rev-vdW-DF2//r²SCAN+rVV10 predicts that the reaction HCl(g) → HCl(surface, split or whole) on GaN(0001), with NH2 on three in four of the top Ga atoms and NH3 on the rest, after adsorbing 1.9 HCl per nm² (1.05 nm² cell) (remark: not checked against measurements; a rebuilt layer, which a real surface needn't reach; the polar slab has an unscreened field) has a coverage-averaged reaction energy, 0 → this coverage of -1.46 eV and a mean reaction energy between 1.0 nm⁻² and this coverage of -1.61 eV.

r²SCAN predicts that Zn on Al's site near the interface of amorphous Al2O3 on amorphous In3GaZn2O8 (4.8 Å into the amorphous Al2O3 from interface 2, at a site bonded to 5 O) (remark: one site in one model; shallow levels aren't counted) has a stable charge state q for any EF in the a-In3GaZn2O8 gap of -1 e.

harmonic transition-state theory on r²SCAN+rVV10//rev-vdW-DF2 predicts that the reaction Sc(acac)3* → Sc(acac)2* + acac* on Al/Sc-terminated Al3Sc(111) precovered with 3.4 C2H5 per nm² (2.03 nm² cell, acac: acetylacetonate) (remark: the same calculation in rev-vdW-DF2 missed its lab check on clean surfaces' barriers; DFT didn't follow the whole path; may be too fast, as any rise to the separated fragments isn't counted) has a log10(reaction probability per collision from the gas) at 300 °C, site blocking by the layer ignored of -4.5.

BEEF-vdW + harmonic transition-state theory on rescaled rev-vdW-DF2 geometries and vibrations gives F diffusion into the Rh(100) surface (1.7 F atoms/nm² coverage, out of the favoured surface site into the favoured site 2.15 to 4.3 Å below the surface) (remark: not checked against measurements; the saddle leads to a state with a displaced host atom) a log10 k (k in s⁻¹) at 200 °C of -43.0, a log10 k (k in s⁻¹) at 300 °C of -33.4 and a log10 k (k in s⁻¹) at 400 °C of -26.7.

optB88-vdW//rev-vdW-DF2 gives the NH3* + F* → NH2* + HF* step on the (0001) surface of Ti5Si3 with mixed Si/Ti termination (remark: not checked against measurements; the program warned about an electronic state) a surface reaction energy ΔE, each adsorbate in its own cell of 1.80 eV.

B3LYP-D4/C-PCM gives the second intermediate in the aqueous cleavage of the Si-N bond of Si(NH2)2(OH)-NHSiH3 (a cluster model of silicon nitride) by F⁻ (1 further explicit water, etchant at 1 mol/L, associative path; at this point: adduct) a Si–N(leaving group) distance of 2.119 Å, a length of the new Si-F bond of 1.714 Å and a new bond–leaving group bond angle of 177 deg.

PBEsol on r²SCAN geometries predicts that Zr in solid solution in Al3Ni2 (P-3m1) (Δμi ≤ 0 and vacancy E_f ≥ 0 as the only bounds on the rich limits, no limits from other compounds) (remark: the same calculation in r2SCAN missed its lab check; this route is in doubt) has an activation energy for Ni-vacancy-mediated diffusion at equilibrium under Ni-rich conditions, referenced to the most stable site of 6.51 eV, an equilibrium activation energy for diffusion by the Al vacancy mechanism, relative to its most stable site (Ni-rich limit) of 2.52 eV, an equilibrium activation energy for diffusion by the Ni vacancy mechanism, relative to its most stable site (Al-rich limit) of 2.38 eV and an activation energy for Al-vacancy-mediated diffusion at equilibrium under Al-rich conditions, referenced to the most stable site of 3.58 eV.

r²SCAN+rVV10 predicts that the band of the antisymmetric stretch of H bonded to Mo and Si (mixed with the symmetric stretch of H bonded to Mo and Si; 2 modes per cell) at the reacting site before the step SiH3* → SiH2* + H* (earlier: SiH4 dissociates at its bond to H) on bare Mo(110) (1.1 nm² cell) has a relative contribution of the named vibration to the band of 60 %.

r²SCAN+rVV10 predicts that the reaction HF(g) → F(surface) + 1/2 H2(g) on Ir(111)-O(2×2) at θ_O = 1/4 ML in fcc sites, after 3.9 nm⁻² of F adsorb (surface unit cell of 1.02 nm²) (remark: this method missed its lab check) has a coverage-averaged reaction energy, 0 → this coverage of 0.10 eV.

HSE06 gives V_O defect in the interface region of GeO2 on Ge(001) (0.6 Å into the amorphous GeO2 from interface 1, total charge 0, reaction: among the atoms of Ge-Ge + HCl, a step that breaks Ge-Ge and O-H and forms Ge-Cl, Ge-O, Ge-H and Ge-O) (remark: one path at one site in one model; a more direct path may be much lower; may include a change elsewhere in the stack; not checked against measurements) a forward barrier height of 0.59 eV and a reverse barrier of 2.27 eV.

r²SCAN+rVV10//rev-vdW-DF2 gives the reaction Cu(C2H4)* → Cu* + C2H4* on Al/Cu-terminated η2-CuAl(001) (axes b < c < a) (remark: the same calculation in rev-vdW-DF2 missed its lab check) a forward activation barrier from the adsorbed reactant of 0.90 eV.

r²SCAN+rVV10 gives the ligand transfer Cl* + Hdmae → dmae* + HCl (dmae = 2-dimethylaminoethoxide), which hands dmae to a top Hf atom (originally bonded to 4 O and 3 Cl) on chlorinated monoclinic HfO2(-111), with 9.2 Cl per nm² (1.31 nm² cell) (remark: includes the strain of a crowded layer) a Bader charge of the reacting Hf atom in the activated complex of 2.66 e, a Bader charge of the reacting Cl atom in the activated complex of -0.55 e, a Bader charge of the reacting H atom in the activated complex of 0.47 e and a Bader charge of the reacting O atom in the activated complex of -1.18 e.

PBEsol ΔSCF on r²SCAN+rVV10 geometries gives an O atom (in C4H13N2OTi; bonded to H and Ti; accepting an H bond from O) of the adsorbed product of the step O-Ti(NMe2)3* + H2O → O-Ti(NMe2)2(OH)* + HNMe2 (earlier: Ti(NMe2)4 binds at O-H and loses NMe2 as HNMe2) on hydroxyl-covered hexagonal La2O3(0001) bearing 10.0 OH groups per square nanometer (0.83 nm⁻² coverage) (remark: its lab check passed, but had no case like this; one of several forms of this termination; the surface is metastable, as it has a lower form; the product may have lower forms; a little less sure, as it converged slowly) a binding energy Eb of the oxygen 1s level with respect to the vacuum level of the surface without adsorbates (calibrated to one measured line) of 534.91 eV.

rev-vdW-DF2 predicts that a 3-atom Al cluster on β-Si3N4(10-10) with 4.5 NH2 and 4.5 NH per nm² (lowest form found, unreacted with the surface) (remark: the same calculation in r2SCAN+rVV10 missed its lab check; may include a change of the surface itself; the flat form isn't level) has an Eb = [n E_adatom/slab − E_cluster/slab − (n − 1) E_slab]/n of 0.85 eV.

RPBE//rev-vdW-DF2 predicts that CH3 adsorbed on Si-terminated IrSi(011) (axes b < a < c) precovered with 8.9 Cl per nm² (1.57 nm² cell) (remark: the same calculation in rev-vdW-DF2 missed its lab check on clean surfaces) has an adsorption energy, with more negative values meaning stronger binding of -1.01 eV and a ΔE_ads relative to the clean surface (positive = weaker adsorption) of 1.29 eV.

ωB97M-V//r²SCAN+rVV10 predicts that the reaction AlBr2* + F* + SiBr4(g) → AlBr3* + SiFBr3(g) at a top Al atom (originally bonded to 6 F) on six-coordinate site of α-AlF3(01-12) (surface unit cell of 1.92 nm²) (remark: not checked against measurements; a state may be metastable) has a ligand uptake energy (negative = exothermic) of 1.21 eV.

ωB97M-V//ωB97X-D3(BJ) gives gas-phase H2O activation by CuI through oxidative addition to yield CuH(OH)I (remark: this method missed its lab check on activation energies; part of the path wasn't followed, so the barrier may be higher) an enthalpy of activation at 298 K (triplet pathway, from separated reactants) of 301.9 kJ/mol.

GGA-PBEsol predicts that the band of the antisymmetric Cu-N stretch of N bonded to two C and two Cu (mixed with the skeletal bend at N bonded to two C and two Cu; one mode per cell) at the reacting site after the step SiMe3(NMe2) → SiMe3* + NMe2* on clean Cu(100) (1.0 nm² supercell) (remark: such values missed their lab check in r2SCAN+rVV10; the product may have lower forms) has a harmonic frequency of 382 cm^-1.

binary-encounter-Bethe (BEB) theory on Hartree-Fock orbitals with an ωB97M-V threshold predicts that gaseous AlCl2(OSiH3) (name: dichloro(siloxo)aluminium) (remark: this method missed its lab check) has a maximum total ionisation cross section by electron impact of 13.4 Å².

rev-vdW-DF2 gives the reaction Al(acac)Cl* → AlCl* + acac* on Al-terminated NiAl(100) (acac: acetylacetonate) (remark: this method puts whole depositions too far uphill) a surface reaction energy ΔE, each adsorbate in its own cell of 0.09 eV.

RPBE on r²SCAN geometries gives Fe in solid solution in AlRh (Pm-3m) (Δμi ≤ 0 and vacancy E_f ≥ 0 as the only bounds on the rich limits, no limits from other compounds) (remark: the same calculation in r2SCAN missed its lab check) an equilibrium activation energy for diffusion by the Al vacancy mechanism, relative to its most stable site (Rh-rich limit) of 2.42 eV and an activation energy for Al-vacancy-mediated diffusion at equilibrium under Al-rich conditions, referenced to the most stable site of 5.92 eV.

rev-vdW-DF2 gives NH2 on C2H5-precovered Ru(0001) (5.9 C2H5/nm²) (1.02 nm² surface supercell) a closest N(ads)–Ru(surf) contact of 2.09 Å and an internal N-H bond length of the adsorbate of 1.02 Å.

r²SCAN gives fluorine replacing oxygen in ordered Hf0.5Zr0.5O2 (Pc) (on the O sublattice with 1 Hf and 2 Zr neighbours, average bond length 2.11 Å, total magnetization 0 μB for q = +1 and 1 μB for q = 0, in a metastable structure at q = +1) (remark: from an extrapolated curve; such values missed their lab check) a relaxation energy in charge state 0, from the equilibrium geometry of charge state +1 of 0.59 eV and a mean number of phonons emitted (Huang–Rhys factor) on relaxing in charge state 0 from the charge +1 geometry of 15.

r²SCAN-D4//ωB97X-D3(BJ) predicts that the gas-phase dissociative ionization e⁻ + Pt(vtms)(CO)2 → Pt(CO)2 + SiMe3(vinyl)⁺ + 2 e⁻ (vtms: vinyltrimethylsilane) (remark: not checked against measurements) has a reaction threshold energy from thermochemistry at 0 K of 10.20 eV.